compound	space group	system	functional	remark	DOS at EF [states/(eV atom)]
dimolybdenum nitride	I4₁/amd, #141	random distribution of Cl on the N sublattice, defect-to-lattice-site ratio 12.0:100, corresponding to 36% of the nitrogen positions	r2SCAN on PBEsol geometries	the perfect host distorts too; even the perfect host changes shape in PBEsol, so it may not keep this structure; the lattice partly rebuilt itself on relaxing; a cell changed shape, which a film might not allow; not fully relaxed	0.56
nickel disilicide	Fm3̄m, #225	free-standing (111) nanofilm (thickness 4.04 nm), 39-atomic-layer slab, Si-terminated on both sides, unrelaxed spacing of 0.78 Å to the subsurface Ni layer	r²SCAN	-	0.280
molybdenum disilicide	I4/mmm, #139	hydrogen atoms inserted at random interstitial positions, 3.2 defects per 100 lattice sites	GGA-PBEsol	-	0.12
scandium trialuminide	Pm3̄m, #221	free-standing [100] NW (diameter 2.16 nm), 88 atoms/cell, cell formula Al₆₆Sc₂₂	PBEsol on rescaled r2SCAN geometries	-	0.384